Within rev-vdW-DF2, Al(CH3CH(CH2)CH3)F2 adsorbed on Al-terminated Al3Ti(110) (remark: this method missed its lab check) is found to have a surface binding energy of the adsorbate, Eb (negative if bound) of -1.99 eV and a formation energy relative to Al(s), CH4(g), HF(g) and H2(g) of -2.12 eV.
C2H6 adsorbed on hydroxylated monoclinic HfO2(-111), with 2.3 terminal OH and 2.3 bridging OH per nm² (coverage 0.76 per nm², intact) was studied in HSE06-D3//r²SCAN+rVV10 (remark: not checked against measurements), where its adsorption energy, negative when adsorption is favourable equals -0.42 eV.
Within optB88-vdW//rev-vdW-DF2, CH2NH* on Si-terminated NbSi2(10-12) (remark: the same calculation in rev-vdW-DF2 missed its lab check) is found to have a surface binding energy of the adsorbate, Eb (negative if bound) of -1.87 eV and a formation energy (gas-phase references: CH4, NH3, H2) of 0.47 eV.
Within rev-vdW-DF2//r²SCAN+rVV10, HCl at the β-Si3N4(0001) surface, 6.0 Si–H bonds and 6.0 NH per nm² (undissociated, 0.67 molecules/nm²) (remark: not checked against measurements) is found to have an adsorption energy, negative when adsorption is favourable of -0.33 eV.